First-principles data

Compound	Functional	Formation energy [eV/atom]
infinite-layer LaNiO₂	vdW-DF2	-2.5